Calculated properties

The reaction Al* + 3 Hdmae(g) → Al vacancy holding 3 H + Al(dmae)3(g) (dmae = 2-dimethylaminoethoxide) at a top Al atom (originally bonded to 3 O) on bare (0001) face of alpha-phase Al2O3 (1.37 nm² surface cell) was studied in r²SCAN+rVV10 (remark: this method missed its lab check on which materials etch), where its ΔE_rxn per atom removed (overall reaction) equals -2.25 eV.
Within ωB97M-V//r²SCAN+rVV10, the reaction Zr* + 4 F* + 4 HCOOH(g) → Zr vacancy + Zr(HCOO)4(g) + 4 HF(g) at a top Zr atom (originally bonded to already come out onto the surface, 6.4 Å from its site, and has 6 F) on surface-fluorinated monoclinic ZrO2(-111) (F coverage: 18.0 atoms/nm²) (reconstructed surface, 1.33 nm² cell) (remark: r2SCAN+rVV10 missed its lab check on which materials etch; the surface has many rebuilt forms, and lower ones may exist; the surface is metastable, as it has a lower form) is found to have a ΔE_rxn per atom removed (overall reaction) of 3.22 eV.
Within RPBE//r²SCAN+rVV10, the reaction Mg* + 2 F* + 2 Sn(acac)2(g) → Mg vacancy + Mg(acac)2(g) + 2 SnF(acac)(g) at a top Mg atom (originally bonded to 5 F) on MgF2(110) surface (1.58 nm² surface cell) (remark: r2SCAN+rVV10 missed its lab check on which materials etch) is found to have a ΔE_rxn per atom removed (overall reaction) of 2.03 eV.
Within rev-vdW-DF2//r²SCAN+rVV10, the etch reaction MgO(s) + 2 HCl(g) + PMe3(g) → MgCl2(PMe3)(g) + H2O(g) of MgO bulk (space group Fm-3m) (remark: only r2SCAN+rVV10 has a lab check's verdict) is found to have a ΔE_rxn per atom removed (overall reaction) of 0.24 eV.
The etch reaction YF3(s) + HCl(g) → YF2Cl(g) + HF(g) of YF3 bulk (space group Pnma) was studied in ωB97M-V//r²SCAN+rVV10 (remark: only r2SCAN+rVV10 has a lab check's verdict), where its ΔE_rxn per atom removed (overall reaction) equals 4.81 eV.
Within RPBE//r²SCAN+rVV10, the reaction Cu* + 2 HCOOH(g) → Cu(HCOO)2(g) + H2(g) at the added Cu atom (originally bonded to 3 Cu) on Cu(111) with an adatom (1.37 nm² cell) (remark: not checked against measurements) is found to have a ΔE_rxn per atom removed (overall reaction) of 0.86 eV.
The etch reaction MgCl2(s) + 2 NH3(g) → Mg(NH2)2(g) + 2 HCl(g) of MgCl2 bulk (space group R-3m) was studied in HSE06-D3(BJ)//r²SCAN+rVV10 (remark: only r2SCAN+rVV10 has a lab check's verdict), where its ΔE_rxn per atom removed (overall reaction) equals 5.87 eV.
The etch reaction LaF3(s) + 2 Hhfac(g) → LaF(hfac)2(g) + 2 HF(g) of LaF3 bulk (space group P-3c1) was studied in rev-vdW-DF2//r²SCAN+rVV10 (remark: only r2SCAN+rVV10 has a lab check's verdict), where its ΔE_rxn per atom removed (overall reaction) equals 3.18 eV.
Within rev-vdW-DF2//r²SCAN+rVV10, the reaction Hf* + 4 F* + HNMe2(g) → Hf vacancy + HfF3(NMe2)(g) + HF(g) at a top Hf atom (originally bonded to 6 F) on HfF4 in the amorphous phase (1.39 nm² surface cell) (remark: r2SCAN+rVV10 missed its lab check on which materials etch; one site of one small amorphous model) is found to have a ΔE_rxn per atom removed (overall reaction) of 3.28 eV.
The reaction Ga* + 3 F* + 2 Zn(C2H5)2(g) → Ga vacancy + GaF(C2H5)2(g) + 2 ZnF(C2H5)(g) at a top Ga atom (originally bonded to 3 F and 2 O) on fluorinated β-Ga2O3(010) with 11.6×10¹⁴ F/cm² (1.37 nm² surface cell) was studied in rev-vdW-DF2//r²SCAN+rVV10 (remark: r2SCAN+rVV10 missed its lab check on which materials etch; the surface is metastable, as it has a lower form), where its ΔE_rxn per atom removed (overall reaction) equals 3.03 eV.
The reaction Zn* + 2 F* + Hhfac(g) → Zn vacancy + ZnF(hfac)(g) + HF(g) at a top Zn atom (originally bonded to 4 F and 1 O) on fluorinated wurtzite ZnO (10-10) surface with an F coverage of 11.9 nm⁻² (1.34 nm² surface cell) was studied in r²SCAN+rVV10 (remark: this method missed its lab check on which materials etch; the surface is metastable, as it has a lower form), where its ΔE_rxn per atom removed (overall reaction) equals 2.25 eV.
Within RPBE//r²SCAN+rVV10, the reaction Zr* + 4 F* + 4 SiBr4(g) → Zr vacancy + ZrBr4(g) + 4 SiFBr3(g) at a top Zr atom (originally bonded to 6 F) on β-ZrF4 (100) surface (1.54 nm² surface cell) (remark: r2SCAN+rVV10 missed its lab check on which materials etch) is found to have a ΔE_rxn per atom removed (overall reaction) of -0.25 eV.
Within rev-vdW-DF2//r²SCAN+rVV10, the reaction Al* + 3 F* + Hacac(g) → Al vacancy + AlF2(acac)(g) + HF(g) at a top Al atom (originally bonded to 5 F) on AlF3 in the amorphous phase (1.39 nm² surface cell) (remark: r2SCAN+rVV10 missed its lab check on which materials etch; one site of one small amorphous model) is found to have a ΔE_rxn per atom removed (overall reaction) of 2.65 eV.
Within r²SCAN+rVV10, the etch reaction GaF3(s) + 2 H(Me2amd)(g) → GaF(Me2amd)2(g) + 2 HF(g) (Me2amd = N,N'-dimethylacetamidinate) of GaF3 bulk (space group R-3c) is found to have a ΔE_rxn per atom removed (overall reaction) of 2.45 eV.
The reaction Cu* + 2 Cl* + 2 CH3CN(g) → Cu vacancy + CuCl2(CH3CN)2(g) at a top Cu atom (originally bonded to 4 Cl) on CuCl2(001) surface (1.67 nm² surface cell) was studied in rev-vdW-DF2//r²SCAN+rVV10 (remark: not checked against measurements; a lower magnetic state may exist; its electronic state is in doubt), where its ΔE_rxn per atom removed (overall reaction) equals 1.71 eV.
The etch reaction LaCl3(s) + 2 NH3(g) → LaCl3(NH3)2(g) of LaCl3 bulk (space group P63/m) was studied in ωB97M-V//r²SCAN+rVV10 (remark: only r2SCAN+rVV10 has a lab check's verdict), where its ΔE_rxn per atom removed (overall reaction) equals 1.43 eV.